Computed values

reorganized amorphous Si3N4 network with fluorine and NH present, one impact of a neutral 5 eV H atom, incident along the surface normal, on a trajectory passing 1.77 Å from the H atom 0.7 Å above the top and 1.30 Å from the N atom at the top, substrate at 0 K, depth measured down from the topmost host atom, negative above it
functional: r2SCAN molecular dynamics
remark: one trajectory, not a mean; a learned potential made the glass
kinetic energy of the slab (at 0.3 fs): 0.00 eV
kinetic energy of the slab (at 2.3 fs): 0.00 eV
kinetic energy of the slab (at 4.4 fs): 0.00 eV
kinetic energy of the slab (at 6.4 fs): 0.00 eV
kinetic energy of the slab (at 8.7 fs): 0.02 eV
kinetic energy of the slab (at 11.4 fs): 0.09 eV

α-cristobalite SiO2(101) surface carrying 4.9 OCH3 per nm², one impact of a neutral 25 eV Ar atom, perpendicular incidence, path missing H (1.9 Å above the top) by 2.00 Å and H (0.6 Å above the top) by 1.51 Å, slab temperature 0 K, depth origin at the host's highest atom, increasing downward
functional: r2SCAN molecular dynamics
remark: the total energy wasn't well conserved; one trajectory, not a mean
kinetic energy of the slab (at 37.5 fs): 1.97 eV
kinetic energy of the slab (at 44 fs): 2.97 eV
kinetic energy of the slab (at 66.1 fs): 5.74 eV
kinetic energy of the slab (at 93 fs): 6.58 eV
kinetic energy of the slab (at 103.2 fs): 9.43 eV
kinetic energy of the slab (at 171.6 fs): 5.80 eV

silicon (100) (clean p(2×2) buckled-dimer starting surface, added chlorine coverage 10.2 nm⁻²), one impact of a neutral 35 eV Ar atom, incident at 0° to the surface normal, trajectory 1.55 Å and 1.81 Å from two Cl atoms at 0.7 Å and 1.9 Å below the top respectively, 0 K slab, depth zero at the host's highest atom and increasing inward
functional: r2SCAN molecular dynamics
remark: one trajectory, not a mean
kinetic energy of the slab (at 1 fs): 0.00 eV
kinetic energy of the slab (at 6 fs): 0.00 eV
kinetic energy of the slab (at 11 fs): 0.01 eV
kinetic energy of the slab (at 16.1 fs): 0.13 eV
kinetic energy of the slab (at 21.5 fs): 1.35 eV
kinetic energy of the slab (at 27.4 fs): 4.17 eV

(2×1)-reconstructed Si0.5Ge0.5(100) surface with every dimer atom capped by a single Cl, one impact of a neutral 25 eV Kr atom, normal incidence, aimed 0.1 Å from the highest Si atom, on a line passing 0.64 Å from an Cl 1.9 Å above the top and 0.10 Å from an Si at the top, slab at 0 K, depths below the host's highest atom, negative above it
functional: r2SCAN molecular dynamics
remark: one trajectory, not a mean
kinetic energy of the slab (at 378.5 fs): 7.02 eV
kinetic energy of the slab (at 546.4 fs): 4.98 eV